Simulation summary

When BaAlNpO6 [P312] is calculated with r2SCAN, the EFG V_zz (Ba) is -11.8 ×10²¹ V/m², the (V_xx − V_yy)/V_zz at the Ba site is 0.00, the magnitude of C_Q(Ba) is 67.5 MHz, the maximum barium nuclear quadrupole resonance (NQR) frequency is 33.7 MHz, the EFG V_zz (Al) is -0.41 ×10²¹ V/m² and the (V_xx − V_yy)/V_zz at the Al site is 0.00.